a monoclinic Bi2Se3O10(11-1)/rhombohedral LiTaO3(11-20) junction was studied in r2SCAN+rVV10 with HSE06 band edges (remark: this method missed its lab check), where its CBM of Bi2Se3O10 relative to LiTaO3 equals -0.39 eV.
a cubic SiGe(110)/tetragonal CuAlSe2(110) junction was studied in r2SCAN+rVV10 with HSE06 band edges (remark: not checked against measurements), where its CBM of SiGe relative to CuAlSe2 equals -0.17 eV.
Within r2SCAN+rVV10 with HSE06 band edges, a cubic PbS(100)/trigonal CdAs2O6(10-12) junction (remark: this method missed its lab check) is found to have a CBM of PbS relative to CdAs2O6 of -0.46 eV.
a β-BiF3(010)/tetragonal HgCdTe2(001) [zincblende (100)] junction was studied in r2SCAN+rVV10 with HSE06 band edges (remark: this method missed its lab check), where its CBM of BiF3 relative to HgCdTe2 equals 0.61 eV.
a cubic PbS(100)/skutterudite IrAs3(100) junction was studied in r2SCAN+rVV10 with HSE06 band edges (remark: this method missed its lab check), where its CBM of PbS relative to IrAs3 equals -0.73 eV.
a tetragonal BiOBr(001)/monoclinic Y2MoO6(100) junction was studied in r2SCAN+rVV10 with HSE06 band edges (remark: this method missed its lab check), where its CBM of BiOBr relative to Y2MoO6 equals -1.83 eV.
Within r2SCAN+rVV10 with HSE06 band edges, a cubic InP(110)/cubic PbSe(110) junction (remark: this method missed its lab check) is found to have a CBM of InP relative to PbSe of 0.83 eV.
Within r2SCAN+rVV10 with HSE06 band edges, a cubic NaF(100)/cubic PbS(100) junction (remark: this method missed its lab check) is found to have a CBM of NaF relative to PbS of 4.15 eV.